Simulation summary

According to PET-MAD-S 1.6 (machine-learned potential), Nb2MgB6 (space group #191) has a lowest optical phonon at the zone centre (negative if imaginary) of 214.7 cm⁻¹. According to PBEsol0, SnGeO4 (space group #65) has a calculated band gap of 3.26 eV. According to PBEsol, Ru3Ag2Co2 (space group #8) has a density of 11.18 g/cm³, a mean distance to the nearest neighbour of 2.523 Å, a lattice constant a of 9.272 Å, a lattice constant b of 2.661 Å, a lattice constant c of 7.667 Å and a β of the conventional cell of 90.88 °. According to PBEsol, Pt2Ag5 (space group #139) has a formation energy of 0.01 eV/atom. At the PBEsol+D3(BJ) level, monoclinic benzene (C6H6) shows an electron effective mass of 1.56 m_e. At the r²SCAN level, Ni4Fe (space group #87) shows a density of states within about 0.2 eV of the Fermi level of 1.019 states/eV per atom, a spin polarisation near the Fermi level of -73.09 %, a largest spin moment on one atom of 3.120 μB and an orbital moment of the most magnetic element of 0.046 μB. According to r²SCAN, V2Co2Hf3Si5 (space group #25) has a formation energy of -0.28 eV/atom. According to PBEsol, CdF2 (space group #62) (+2% biaxial strain in the (010) plane) has an electron effective mass of 0.33 m_e. When unstrained CdF2 (Fm-3m) is measured, the electron mass is 0.4 m_e.